Simulation summary

Calculations on AlIn$_2$P$_2$Sb (Imm2, #44) with PET-MAD-S 1.6 (machine-learned potential) yield a bulk modulus of 60 GPa.
With DFT (PBE), we obtain for Ge2Sn3O10 (Cmmm) a bulk modulus of 183 GPa.
With Stillinger-Weber (force field), we obtain for Cd3SSeTe (#156) a bulk modulus of 50 GPa.
Calculations on ordered Ta$_{0.5}$Nb$_{0.5}$P (Imm2, #44) with PET-OMat-S (machine-learned potential) yield a bulk modulus of 197 GPa.
With PET-OMat-S+D3(BJ) (machine-learned potential), we obtain for magnesium cadmium zinc telluride (MgCd$_2$ZnTe$_4$) (P3m1, #156) a bulk modulus of 41 GPa.
Calculations on intermetallic CaAu$_2$ZrSn$_2$ (R3m, #160) with SevenNet-l3i5 (machine-learned potential) yield a bulk modulus of 67 GPa.
When InSe (phase not stated) is measured, the bulk modulus is 24 GPa. Calculations on epsilon-InSe with PET-OMat-S+D3(BJ) (machine-learned potential) yield a bulk modulus of 29 GPa.
Calculations on 3R-TaS2 (R3m) with PBE+D3(BJ) yield a bulk modulus of 58 GPa.